Computed values

With the Bethe-Salpeter equation (on r2SCAN's bands, from G0W0's gap), we obtain for Rb₂ErGaF₆ (Fm-3m, cubic) (gap: G0W0) (remark: 4f levels left out) a computed energy of the lowest optically active exciton (with Eg from G0W0) of 5.81 eV.

Calculations on SiO(SeO₃) (P2₁, monoclinic) with the Bethe-Salpeter equation (on r2SCAN's bands, from G0W0's gap) yield a computed energy of the lowest optically active exciton (with Eg from G0W0) of 5.25 eV.

With the Bethe-Salpeter equation (on r2SCAN's bands, from G0W0's gap), we obtain for SiO(SO3) (Pna21) (gap: G0W0) a computed energy of the lowest optically active exciton (with Eg from G0W0) of 6.11 eV.

Calculations on Rb₅Na₂Er₃(IO₃)F₁₅ (P3m1, trigonal) (gap: G0W0) with the Bethe-Salpeter equation (on r2SCAN's bands, from G0W0's gap) (remark: 4f levels left out) yield a computed energy of the lowest optically active exciton (with Eg from G0W0) of 6.08 eV.